Calculated properties

crystal; space group; theory; remark; bulk-to-shear modulus ratio; compressional wave velocity [km/s]; transverse wave speed c_T [km/s]; mean sound velocity v_m [km/s]; Θ_D [K]; minimal lattice thermal conductivity (k_min) [W m⁻¹ K⁻¹]
SrAgAl3; Cmcm; r2SCAN; metallic, and in good metals electrons carry most of the heat; 3.06; 4.65; 2.22; 2.50; 266; 0.65